{"compound": "L12 VCo3", "system": "substitutional iron on the vanadium site, 1 out of 8", "method": "DFT (PBEsol)", "density of states N(E) averaged over approximately E_F ± 0.4 eV [states/eV per atom]": 1.116, "degree of spin polarisation around E_F [%]": 7.55, "net μ_spin per cell [μ_B]": 4.152, "maximum local spin moment [μ_B]": 2.455}